Computed values

HSE06 hybrid DFT run on tetragonal Rh₄Co (space group I4/m) finished: energy of formation = -0.10 eV per atom
MACE-MPA-0 (machine-learned potential) run on orthorhombic BiVTi₂Zr₄ (space group Amm2) finished: energy of formation = 0.01 eV per atom
GGA-PBEsol run on CaCoRh4P2 (space group Immm) finished: energy of formation = -0.73 eV per atom
SevenNet-l3i5 (machine-learned potential) run on monoclinic Zr₂HfInN₄ (space group P2/m) finished: energy of formation = -1.12 eV per atom